r2SCAN run on La2ScPt3Ga4 (P-4m2) finished: calculated band gap including spin-orbit coupling = 0.00 eV
r2SCAN+rVV10 run on BaBiSb (Cmcm) finished: calculated band gap including spin-orbit coupling = 0.00 eV